Simulation summary

Zr2N2O(101) surface (space group No. 139), 7.5 Å film | GAM | ionization potential 4.9 eV
Pb4O2SBr2 (space group No. 12), freestanding sheet, 2 layers | HLE16 | calculated minimum direct band gap 3.038 eV
KTlTe2 (space group No. 140) | HSE06 | electron effective mass m* 0.22 m_0
Ag2HgGeTe4(100) surface (space group No. 121), 6.3 Å film | HSE06 | calculated band gap 1.6 eV
Cs2PoI6 (space group No. 225), bismuth substituting for polonium, 1 in 4 | r2SCAN | ΔE_sub 0.1 eV
HfZr2AlC (space group No. 36) | PBEsol | enthalpy of formation -0.6 eV atom⁻¹
La2TiRh4Si3 (space group No. 21), lead substituting for silicon (4-fold site), 1 in 9 | LDA (remark: doubtful: it includes the strain energy of another functional's geometry) | ΔE_sub 1.7 eV
Ca3CoIn3Sn2 (space group No. 189), neutral indium antisite on the calcium site, 27-atom cell | r2SCAN | mean outward displacement of first-shell atoms from the defect site -0.094 angstrom | largest host-atom relaxation distance 0.457 angstrom
CsKCa2Sb2 (space group P4mm) | PET-OMat-S (machine-learned potential) | mean atomic volume 42 Å³/atom
AlB2P2As (space group P21), neutral As-on-P antisite (next to 4 B), 48-atom cell | DSH | calculated largest energy gap near the Fermi level 0.891 eV | calculated HOMO-LUMO gap 0.891 eV
epsilon-molybdenum trioxide | rVV10 | calculated largest energy gap near the Fermi level 1.859 eV | calculated HOMO-LUMO gap 1.859 eV; vs expt.: MoO3 (Pnma): optical gap = 3.1 eV (commercial sample, approximate, optical absorption edge)
pilsenite (Bi4Te3) (space group No. 166), (11-20) slab, 4.5 Å film | PET-OMAD-S+D3(BJ) (machine-learned potential) | surface formation energy 0.6 J/m2
In5Te2SeS2 (space group No. 166) | PET-OMAD-S (machine-learned potential) | C44 22.18 GPa | Poisson's ratio from the Hill-averaged bulk and shear moduli 0.345 | longitudinal wave velocity of the polycrystalline aggregate 3.449 km/s | speed of sound (shear waves, polycrystal) 1.677 km/s | elastic Debye temperature θ_D 191.4 K
Pt3Li (space group No. 166) | r2SCAN | calculated band gap 0.0 eV
Zr8In2C3N3 (space group No. 164), neutral vacant carbon site (site 1 of 2), 48-atom cell, from the pure elements | r2SCAN+SOC (remark: doubtful: it includes the strain energy of another functional's geometry) | ΔE_f 2.1 eV
LaBiO2Se (space group P21/m) | PBEsol | incompressibility 80 GPa